Simulation summary

Calculations on solid Hf(C8H11)2Cl2 (C8H11 has SMILES Cc1c[c-](C)cc1C) (molecular solid, space group: C2/c, formula units per primitive cell: 2, packing: hypothetical, from the Zr analog) with r2SCAN-D4//rev-vdW-DF2 (remark: the same calculation in rev-vdW-DF2 missed its lab check on differences between like compounds) yield a static sublimation energy (no vibrations) of 117.0 kJ/mol, a sublimation enthalpy at 298 K (estimated as the static energy minus 2RT) of 112.0 kJ/mol and a D4 dispersion part of the static sublimation energy of 71.2 kJ/mol.
Calculations on an O atom (bonded to 1 In and 2 Ga; 3.06 Å from the defect) at interstitial H (charge -1; as H on metal; nearest metals Ga at 1.6 Å, In at 2.3 Å, Zn at 2.7 Å, Ga at 3.0 Å and Ga at 3.0 Å) in low-density amorphous structure of InGaZnO4 at 4.75 grams per cubic centimetre with HSE06 on r2SCAN geometries (remark: such values missed their lab check; a learned potential made the glass; usually not the lowest form at this charge; includes a lasting rearrangement of the glass) yield a quadrupole coupling C_Q of ¹⁷O of 6.06 MHz.
Calculations on the Cu adatom on fcc Cu(311) (ideal cut) with r2SCAN (remark: not checked against measurements) yield a Vineyard attempt frequency (across [0-11]) of 55 THz and a magnitude of the saddle's imaginary frequency (across [0-11]) of 2.0 THz.
With HSE06 ΔSCF on r2SCAN+rVV10 geometries, we obtain for a C atom (bonded to 3 H and O; one of 4 alike) of intact adsorbed Sn(OMe)4 on (101)-oriented α-cristobalite SiO2 with a single-silanol surface concentration of 4.9 × 10¹⁴ cm⁻² (adsorbed at an areal density of 0.61/nm²) (remark: not checked against measurements) a core-level C 1s binding-energy shift (relative to C bonded to 3 H and O in gaseous Sn(OMe)4) of -0.54 eV.
With r2SCAN, we obtain for an In atom (bonded to 7 O at 2.09 to 2.58 Å) in amorphous oxide with a metal composition of In:Ga:Zn = 10:1:1 (undefected host, quenched structure no. 3) (remark: such values missed their lab check, which had only other elements; a learned potential made the glass) a quadrupole coupling C_Q of ¹¹⁵In of -207 MHz and a field-gradient asymmetry η of 0.49.
Calculations on a surface Ni atom (bonded to 4 Si, and to Cl of the adsorbate; 0.2 Å above the adsorbate-free surface's top heavy atom) beside intact adsorbed AlCl3 on bare NiSi(010), in the setting Pnma, whose b is the shortest axis (coverage 0.89 per nm²) with RPBE ΔSCF on r2SCAN+rVV10 geometries (remark: its lab check passed, but had no case like this; the thin slab distorts; the surface is metastable, as it has a lower form; its calibration, in a metal, may not carry over) yield a core-level Ni 2p3/2 binding energy (from the Fermi level, calibrated to one measured line) of 852.85 eV.
Calculations on an O atom (bonded to 2 In and 1 Ga at 1.93 to 2.04 Å) in amorphous In-Ga-Zn oxide (In:Ga:Zn = 1:2:1) (defect-free, quenched sample 3) with HSE06 on r2SCAN geometries (remark: such values missed their lab check; a learned potential made the glass; the sign means little, as η is near 1) yield a quadrupole coupling C_Q of ¹⁷O of 6.31 MHz.
Calculations on the perovskite compound SrTiO3 (Cc-phase film, (110) orientation, epitaxially clamped to SrRuO3) with r2SCAN+rVV10 (remark: not checked against measurements; its symmetry isn't settled) yield an effective coordination number of Ti of 5.9, a largest displacement of Ti from its ideal site of 0.07 Å and a largest displacement of O from its ideal site of 0.11 Å.
With r2SCAN+rVV10, we obtain for a 4-atom Co cluster on bare TaC(100) (lowest form found, unreacted with the surface) (remark: this method missed its lab check; the reference is hcp Co, though this method puts fcc lower) an energy per atom relative to the bulk metal of 0.99 eV.
With PBE0-D3(BJ)//ωB97X-D3(BJ), we obtain for gaseous Ir(C4H6) (name: (butadiene)iridium) (remark: not checked against measurements) a vertical ionization energy of 6.49 eV, an adiabatic ionization energy of 6.26 eV, a vertical electron affinity of 0.54 eV, an adiabatic electron affinity of 1.07 eV and an anion vertical detachment energy of 1.01 eV.
With HISS, we obtain for missing O atom near the interface of a GeO2 film on Ge(001) (2.5 Å from interface 2 in a-GeO2, coordinated by 2 Ge) (remark: one site in one model; one charge is only metastable; the same calculation in HSE06 missed its lab check) a transition level above valence band of Ge (0/-1) of 1.44 eV.
Calculations on the reaction Ru(C6H6)(chd)* → Ru(cyclo[CCHCHCHCHCH])(chd)* + H* on Ru(0001) precovered with 2.5 CN per nm² (1.59 nm² cell, chd: 1,3-cyclohexadiene) with optB88-vdW//rev-vdW-DF2 (remark: the same calculation in rev-vdW-DF2 missed its lab check on clean surfaces' barriers; the clean surface's cell may differ in width) yield an energy of the transition state less that on the clean surface, both relative to the gas of -0.30 eV.
With PBEsol ΔSCF on r2SCAN+rVV10 geometries, we obtain for a C atom (in C6H20N3Sn, which has no bond to the surface; bonded to 3 H and N; one of 6 alike) of reacted Sn(NMe2)4 (split into C6H20N3Sn (with H2 from the slab, with no bond to the surface) and C2H7N (with H from the slab, with no bond to the surface)) on TiN(111), with a full layer of O in the places of the next N, and H on one O in three (coverage 1.08 per nm²) (remark: its lab check passed, but had no case like this; an idealized termination; other products may be lower; the hole is probably overscreened in this small cell) a core-level C 1s binding energy (from the Fermi level, calibrated to one measured line) of 286.40 eV.
Calculations on Hf-site P in m-HfO2 (q = -1, P relaxed off-site, no electron–phonon scattering, defect density 1e20 cm⁻³, T = 300 K, relaxation time approximation) with HSE06 (partly with r2SCAN force constants) + T-matrix and Boltzmann transport (remark: the same calculation in r2SCAN missed its lab check on dopants that give free carriers; the defect's scattering is probably a little low; the host's anharmonic force constants fit less well than usual) yield a phonon frequency (below which 50% of the heat is carried) of 2.1 THz and a phonon mean free path (below which 50% of the heat is carried) of 40 nm.
Calculations on an O vacancy (charge +1; the missing O was bonded to 3 Ga; nearest metals Ga at 1.6 Å, Ga at 1.9 Å, Ga at 2.4 Å, Zn at 3.5 Å and Zn at 3.7 Å) in amorphous Ga-Zn-O with Ga:Zn = 1:2 with HSE06 on r2SCAN geometries (remark: not checked against measurements; a learned potential made the glass; this form is never the stable one in HSE06) yield a standard deviation of the whole ESR pattern from In, Ga and H hyperfine splittings of 50.5 mT, a standard deviation of the whole ESR pattern from In, Ga and H hyperfine splittings (without the nucleus that adds most) of 35.1 mT and a participation ratio of the spin (as a share of a cell of about 160 atoms) of 0.047.
With r2SCAN+rVV10//rev-vdW-DF2, we obtain for the elementary step HCl* + O* → OH* + Cl* on CoAl(110) with mixed Al/Co termination (remark: the same calculation in rev-vdW-DF2 missed its lab check; the slab's lower magnetic state isn't used; the top lies below the separated reactants or products) an activation barrier from the separately adsorbed reactants of -0.18 eV.